La$_{2}$Ni$_{3}$PdSi$_{4}$ in #115 was studied in DFT-r2SCAN, where its colour CIELAB (L*) equals 73, its colour CIELAB (a*) equals -2, its colour CIELAB (b*) equals 3 and its colour CIELAB (C*) equals 4.